1. CaY2Te2Se2 (P2/m), T/K = 600: r2SCAN+rVV10 κ_lat 2.1 W/m-K, lattice contribution to thermal conductivity in the isotopically pure limit 2.1 W/m-K, polycrystalline lattice thermal conductivity (100 nm grain size) 1.7 W/m-K, lattice thermal diffusivity 1.6 mm²/s, isochoric heat capacity Cv 1.31 MJ/(m³ K), heat-capacity-weighted relative anharmonic linewidth (% of phonon frequency) 2.7
2. CoPS (cobalt phosphosulphide) (Pbca), hole carriers: HSE06+SOC thermopower at 900 K for a doping level of 1e+18 cm⁻³ 665 uV/K, thermopower at 900 K for a doping level of 1e+19 cm⁻³ 467 uV/K, thermopower at 900 K for a doping level of 1e+20 cm⁻³ 273 uV/K, thermopower at 900 K for a doping level of 1e+21 cm⁻³ 118 uV/K